Simulation summary

According to SOGGA, tetragonal PdMo2V3 (P4/mmm, no. 123) has a theoretical bandgap energy of 0.0 eV.
According to HISS, the (001) surface of Zr4TaN4 (I4/m) (9.2 Å film) has a theoretical bandgap energy of 0.0 eV.
At the r2SCAN+rVV10 level, the (11-20) surface of La2FePdO6 (R-3) (11.3 Å film) (remark: not the ground state) shows a theoretical bandgap energy of 0.0 eV.
According to optPBE-vdW, the (110) surface of PtIn5 (I4/mcm) (10.5 Å film) has a theoretical bandgap energy of 0.0 eV.